First-principles data

Within DFT (r2SCAN), Li4Ni3MnO8 in R-3m is found to have a calculated density of 4.77 g/cm^3, a ΔE vs. competing phases of 22 meV per atom, an atomization energy per atom of 4.64 eV atom⁻¹ and a Fermi-level density of states of 0.27 per eV per atom.

ZrCoP in Pnma was studied in DFT (r2SCAN), where its calculated density equals 7.27 g/cm^3, its ΔE vs. competing phases equals -74 meV per atom, its atomization energy per atom equals 5.74 eV atom⁻¹ and its Fermi-level density of states equals 0.14 per eV per atom.

PbBi2TiO6 in P21 was studied in DFT (r2SCAN), where its calculated density equals 7.84 g/cm^3, its ΔE vs. competing phases equals 65 meV per atom and its atomization energy per atom equals 4.76 eV atom⁻¹.

Within r2SCAN+rVV10, Fe<sub>3</sub>Co<sub>3</sub>Ge<sub>2</sub> in P-4m2 is found to have a calculated density of 8.95 g/cm^3, a ΔE vs. competing phases of 9 meV per atom, an atomization energy per atom of 4.92 eV atom⁻¹ and a Fermi-level density of states of 0.29 per eV per atom.

YFe2O4 in P2/m was studied in r2SCAN+U, where its calculated density equals 4.97 g/cm^3 and its ΔE vs. competing phases equals 40 meV per atom.

inverse spinel nickel indium sulfide in Imma was studied in r2SCAN+rVV10, where its calculated density equals 4.78 g/cm^3, its ΔE vs. competing phases equals -8 meV per atom and its atomization energy per atom equals 3.91 eV atom⁻¹. Measurements on NiIn2S4 (spinel, Fd-3m) find a density of 4.794 g/cm³ (X-ray density).

dimercury dichloride in P2<sub>1</sub>/c was studied in r2SCAN+rVV10, where its calculated density equals 7.54 g/cm^3. In experiments on HgCl (tetragonal, I4/mmm), the density is 7.16 g/cm³ (298 K).

Within r2SCAN+rVV10, CsLa<sub>2</sub>CuSe<sub>4</sub> in R3m (NM calculation) is found to have a calculated density of 5.40 g/cm^3 and an atomization energy per atom of 4.76 eV atom⁻¹.

Within r2SCAN+rVV10, K4Hg2I3Br5 in P1 is found to have a calculated density of 4.31 g/cm^3, a ΔE vs. competing phases of 31 meV per atom and an atomization energy per atom of 2.48 eV atom⁻¹.

Within r2SCAN+U, Li2NiMoO4 in P2/c is found to have a calculated density of 5.13 g/cm^3.

Ba2ZnS3 in C2/m was studied in DFT (r2SCAN), where its calculated density equals 4.37 g/cm^3, its ΔE vs. competing phases equals 82 meV per atom and its atomization energy per atom equals 4.28 eV atom⁻¹. As measured, Ba2ZnS3 (orthorhombic, Pnma) has a density of 4.52 g/cm³ (calculated from lattice parameters).

perovskite KTiO<sub>2</sub>F was studied in r2SCAN+rVV10, where its calculated density equals 3.80 g/cm^3, its ΔE vs. competing phases equals 94 meV per atom and its atomization energy per atom equals 5.62 eV atom⁻¹. In experiments on KTiO2F (cubic perovskite, Pm-3m), the density is 3.68 g/cm³ (X-ray density).